Simulation summary

Crystal & Space group & Functional & Result \\
\hline
wurtzite-kesterite Ag$_{2}$ZnSiS$_{4}$ & - & r2SCAN & electronic dielectric permittivity ε$_{el}$ (r2SCAN meta-GGA) 5.85 \\
Cu2SiSe3 & Cc & optB88-vdW & net magnetic moment μ 0.00 Bohr magnetons per atom \\